First-principles data

When Pd5PtAg2 (Immm) is calculated with PET-MAD-S 1.6 (machine-learned potential), the bulk modulus is 160 GPa. We ran HSE06 on Nb2Ru (P-3m1) (on the lattice of Hf2Ru) (remark: without LO-TO splitting) and found that its highest zone-center phonon frequency is 208 cm⁻¹. When Mg3ZnS4 (R-3m) is calculated with PBEsol+D3(BJ), the volume is 16.6 Å³ per atom. We ran r2SCAN on Zn2HgSeTe2 (Cm) and found that its mean electron effective mass is 0.07 electron masses. When In3BSbAs3 (Amm2) is calculated with PBEsol (remark: without LO-TO splitting), the highest zone-center phonon frequency is 513 cm⁻¹. We ran PBEsol on InAl4As2Sb3 (Cm) and found that its formation energy is -0.20 eV per atom. When MoIr4Al5 (P4/mmm) is calculated with HSE06, the formation energy is -0.93 eV per atom. We ran r2SCAN on CaScLi2Ga2 (P-3m1) ((0001) plane strained biaxially by +4.5%) (remark: without LO-TO splitting) and found that its highest zone-center phonon frequency is 351 cm⁻¹. We ran PET-MAD-S 1.6 (machine-learned potential) on ZrWN (Imma) and found that its bulk modulus is 220 GPa. When CoPd7 (Fm-3m) is calculated with PBEsol (remark: doubtful), the net magnetic moment is 0.58 μB per atom. When Mg2Ti4CN (P-3m1) is calculated with HSE06 (remark: without LO-TO splitting), the highest zone-center phonon frequency is 660 cm⁻¹. When Ta2Hf2MoP5 (P-6m2) (fixed Ta2Nb2MoP5 cell) is calculated with r2SCAN, the resistivity at 300 K is 83.0 μΩ cm.